Task: estimate the MS1 result for monoclinic Zn6Ir3Mg2 (space group C2/m).
Answer: average DOS within approximately ±0.4 eV of the Fermi level 0.390 states/eV per atom

Q: What does r²SCAN-L give for Nb5Tl (space group Cmmm)?
A: The calculated electronic band gap is 0.00 eV.

Q: What does r²SCAN give for Ti5Mo3Al4N4 (space group P3m1)?
A: The average DOS within approximately ±0.4 eV of the Fermi level is 0.515 states/eV per atom.

Q: What does HISS give for a sheet of InGa3TeSe3 (space group Cm) (2 layers) (remark: doubtful)?
A: The IP is 6.05 eV.

Q: What does HSE06 give for O_i⁰ in rhombohedral In2Sc2S (space group R-3m) (35-atom simulation cell)?
A: The average DOS within approximately ±0.4 eV of the Fermi level is 0.436 states/eV per atom.

Q: What does rev-vdW-DF2 give for a neutral Zr-on-Hf antisite (site 1 of 2) in Hf2ZrTaS8 (space group P2/m) (24-atom cell)?
A: The average DOS within approximately ±0.4 eV of the Fermi level is 0.286 states/eV per atom.

Q: What does r²SCAN+D3(BJ) give for cubic AlRuCa2O6 (space group Fm-3m) (remark: not the ground state)?
A: The net magnetization is 0.30 μ_B/atom.

Task: estimate the HSE06 result for orthorhombic SnAl2Sr3Ge (space group Imm2) (remark: doubtful: it includes the strain energy of another functional's geometry).
Answer: ΔHf -0.55 eV/atom

Q: What does r²SCAN give for Ta_Np in monoclinic neptunium disilicide (NpSi2) (space group C2/c) (1 in every 8 substituted)?
A: The average DOS within approximately ±0.4 eV of the Fermi level is 0.650 states/eV per atom, the degree of spin polarisation around EF is -0.36 %, the net magnetic moment of the simulation cell (spin only) is 4.28 Bohr magnetons and the maximum spin magnetic moment on a single atom is 3.672 Bohr magnetons.

Task: estimate the r²SCAN+D4+SOC result for the (110) surface of monoclinic Al3CuAg4 (space group P2/m) (9.8 Å thick layer) (remark: doubtful: it includes the strain energy of another functional's geometry).
Answer: surface formation energy 1.07 J/m^2

Task: estimate the HSE06 result for the (100) surface of orthorhombic Hg2CdSe2Te (space group Cmc2_1) (6.6 Å thick layer) (remark: doubtful: it includes the strain energy of another functional's geometry).
Answer: surface formation energy 0.13 J/m^2

Task: estimate the PBEsol result for cubic GaIrRuCr (space group F-43m) (remark: not the ground state; without LO-TO splitting).
Answer: top zone-centre optical mode 237 cm⁻¹

Task: estimate the r²SCAN result for In substituting for Si (site 1 of 6) in SnSi6C4Ge3 (space group P1) (1 in 18).
Answer: average DOS within approximately ±0.4 eV of the Fermi level 0.096 states/eV per atom

Task: estimate the MS-PBEl result for Cd_Na in rhombohedral sodium niobate (space group R3c) (1 in every 8 substituted) (remark: doubtful).
Answer: net magnetic moment of the simulation cell (spin only) 0.332 Bohr magnetons and maximum spin magnetic moment on a single atom 0.084 Bohr magnetons

Task: estimate the RPA@r²SCAN result for Mn3ReAl2 (space group Amm2).
Answer: mixing energy relative to Mn2Al and Re2Al in the I4/mmm structure 7.779 meV atom⁻¹

Task: estimate the HSE06 result for rhombohedral Ni2Fe2Mn (space group R-3m) (remark: doubtful: it includes the strain energy of another functional's geometry).
Answer: ΔHf -0.05 eV/atom

Q: What does PBEsol give for I_Br⁰ in rhombohedral KIBr2 (space group R-3m) (28-atom cell, chemical potentials of the pure elements)?
A: The formation energy E_f is 0.30 eV.

Q: What does HSE06 give for CoNiCr4S8 (space group I-4m2) (remark: doubtful)?
A: The maximum spin magnetic moment on a single atom is 2.901 Bohr magnetons.

Q: What does LDA give for the (010) surface of Sc3AsTe3 (space group P21/m) (9.9 Å film)?
A: The IP is 5.24 eV.

Q: What does M11-L give for tetragonal VScLaAsO8 (space group I-4m2)?
A: The calculated electronic band gap is 3.68 eV.

Task: estimate the r²SCAN result for monoclinic La4H3F9 (space group Cm).
Answer: ΔHf -3.51 eV/atom

Q: What does rev-vdW-DF2 give for V_S⁰ (site 4 of 4) in monoclinic Sn4S4Se3Te (space group Pm) (24-atom simulation cell)?
A: The average DOS within approximately ±0.4 eV of the Fermi level is 0.149 states/eV per atom.

Q: What does HSEsol give for hexagonal PbHgEu (space group P6_3mc)?
A: The calculated electronic band gap is 0.00 eV.

Q: What does HSE06 give for Cs3Au2I (space group P4/mmm)?
A: The calculated width of the largest electronic gap close to EF is 1.984 eV and the calculated energy gap between occupied and unoccupied states is 1.984 eV.